Simulation summary

| Formula | Space group | Method | Result |
|---|---|---|---|
| SnZnSi2O6 | R3 | HSE06+BSE | binding energy of the lowest Q = 0 exciton 0.876 eV; E_opt (first bright exciton) 3.297 eV; energy at which optical absorption first reaches 10 per micrometre 3.143 eV; reflectivity at 589 nm 12.20 %; refractive index at 589 nm 2.073 |
| LiAcFeH6 | P3m1 | HSE06+BSE | binding energy of the lowest Q = 0 exciton 0.656 eV |